Calculated properties

Calculations on a neutral sulfur antisite on the selenium site (SSe) (site 1 of 3) in a sheet of Sb4SSe5 (supercell of 20 atoms) with DFT-PBEsol yield an ionization potential of 5.39 eV.

Calculations on the (100) surface of In3GaTe4 (space group I-42m) (8.2 Å film) with DFT-r2SCAN yield an ionization potential of 5.00 eV.

With DFT-r2SCAN, we obtain for a (11-20)-cut slab of SrPbCl4 (parent-cubic {110} orientation, thickness of about 8 Å, with replacement of the outermost lead by germanium) an ionization potential of 6.69 eV.

With DFT-PBEsol, we obtain for a (001)-oriented surface of HfZrO4 (space group P2_1, monoclinic) (5.2 Å slab) an ionization potential of 4.59 eV.

Calculations on the (100) surface of Ag2HgSiTe4 (space group I-42m) (6.2 Å film) with DFT (LDA) yield an ionization potential of 5.21 eV.

Calculations on a (0001)-oriented surface of β-Si3N4 (7.3 Å slab) with HSE06@PBE yield an ionization potential of 6.70 eV.

Calculations on a (100)-oriented surface of GeSiO4 (space group Cmmm, orthorhombic) (6.1 Å slab) with HSE06@PBE yield an ionization potential of 9.58 eV.

With HSE06@PBE, we obtain for the (111) surface of C (space group Fd-3m) (16.5 Å film, hydrogen-capped) an ionization potential of 3.97 eV.

Calculations on a (110)-oriented surface of thortveitite-type Cd2As2O7 (5.5 Å slab) with DFT-PBEsol yield an ionization potential of 7.50 eV.

With DFT-PBE, we obtain for a (11-20)-oriented surface of InGaAsBi (space group R3m, rhombohedral) (4.5 Å slab) an ionization potential of 4.73 eV.

Calculations on the (001) surface of Ge2Si3 (space group C2/m) (10.7 Å film, hydrogen-capped) with DFT-PBEsol yield an ionization potential of 4.88 eV.

Calculations on a (001)-oriented surface of alpha-cristobalite GeO2 (space group P4_12_12, tetragonal) (5.5 Å slab) with HSE06@PBE yield an ionization potential of 9.57 eV.

With BLYP, we obtain for a freestanding sheet of ScGe2SbSe5 (remark: doubtful) an ionization potential of 6.08 eV.

With DFT-PBE, we obtain for a (11-20)-oriented surface of LuScSbBi (space group R3m, rhombohedral) (4.3 Å slab) an ionization potential of 4.39 eV.

With DFT-PBEsol, we obtain for a (001)-oriented surface of clinopyroxene MgGeO3 (space group C2/c, monoclinic) (7.6 Å slab) an ionization potential of 6.60 eV.

With PBE0@PBE, we obtain for a freestanding sheet of PbSnO2 (space group Imma, orthorhombic) (number of layers: 2) an ionization potential of 5.17 eV.

Calculations on a (100)-oriented surface of Na5Cl3I2 (space group C2/m, monoclinic) (12.3 Å slab) with DFT-PBE yield an ionization potential of 6.67 eV.

Calculations on the (100) surface of HfO2 (space group P42/nmc) (7.1 Å film) with revPBE yield an ionization potential of 5.53 eV.

With HSE06@PBE, we obtain for a (110)-oriented surface of chalcopyrite GaAlP2 (5.8 Å slab) an ionization potential of 6.01 eV.

Calculations on a (001)-oriented surface of MoSBr (space group F-43m, cubic) (5.0 Å slab) with DFT-PBE yield an ionization potential of 4.78 eV.

Calculations on a (100)-oriented surface of PbSi2C3 (space group Imm2, orthorhombic) (6.5 Å slab) with PBE+D3 yield an ionization potential of 5.05 eV.

Calculations on a (100)-oriented surface of Li2CaSiO4 (space group I-42m, tetragonal) (12.6 Å slab) with DFT-PBEsol yield an ionization potential of 6.91 eV.

Calculations on a (11-20)-oriented surface of BeSiP2 (space group R3m, rhombohedral) (10.8 Å slab) with DFT-PBEsol yield an ionization potential of 5.27 eV.

Calculations on the (101) surface of CdIn2Se4 (space group I-42m) (15.9 Å film) with revTPSS yield an ionization potential of 5.87 eV.